Q: What does DFT-r2SCAN give for geikielite (magnesium titanate) in R-3, no. 148?
A: The calculated smallest valence-to-conduction band separation at the same k-point is 4.08 eV.
In experiments on MgTiO3 (R-3), the band gap is 3.7 eV (geikielite).

Task: estimate the HSEsol result for Mg2SeS in R-3m, no. 166.
Answer: calculated energy band gap 2.9 eV

Q: What does DFT (LDA) give for CuGeSiP3 in Cm, no. 8?
A: The density ρ is 3.98 g/cc, the formation energy with respect to competing phases is 7 meV per atom and the density of states at the Fermi level is 0.09 per eV per atom.

Task: estimate the DFT-r2SCAN result for gamma-Cu9Al4.
Answer: density ρ 7.04 g/cc, formation energy with respect to competing phases -14 meV per atom, atomization energy per atom 4.03 eV atom⁻¹ and density of states at the Fermi level 0.22 per eV per atom
Experiment gives it a density of 6.85 g/cm³ (γ).

Task: estimate the DFT-r2SCAN result for Er6Cu16Al7 in Fm-3m, no. 225.
Answer: bulk modulus B 106 GPa

Task: estimate the DFT-r2SCAN result for the (123) surface of Fe5Co6Ge in Immm.
Answer: vacuum work function 4.8 eV

Task: estimate the DFT-r2SCAN result for interstitial Be in Hf2TiN in Immm.
Answer: binding energy of an extra beryllium atom to the host lattice -1.58 eV, relaxation volume of one Be interstitial 9.2 Å^3 and ΔM_tot of the cell on adding one Be atom 0.00 Bohr magnetons

Task: estimate the DFT-HSE06 result for perovskite MnVO3 in Pnma.
Answer: maximum atomic magnetic moment μ_max 4.16 Bohr magnetons, saturation magnetisation μ_0M_s 0.00 T and lowest energy among non-FM spin configurations, referenced to FM -20 meV per magnetic atom

Task: estimate the DFT-r2SCAN result for a neutral V_O center in double perovskite Ba2ZnOsO6.
Answer: net magnetic moment of the vacancy supercell relative to the pristine supercell 2 Bohr magnetons

Task: estimate the DFT-r2SCAN result for cubic magnesium germanide.
Answer: bulk modulus B 56 GPa
In the lab, it shows a bulk modulus of 54.6 GPa (Voigt average from measured stiffnesses).

Q: What does DFT-r2SCAN give for Gd2Mn3Cu9P7 in P-6, no. 174?
A: The modulus of elasticity in shear is 59 GPa and the Young's modulus (Y) is 152 GPa.

Task: estimate the r2SCAN+rVV10 result for a (210)-oriented Nb3Au surface in Pm-3n, no. 223.
Answer: E_surf 2.6 J/m^2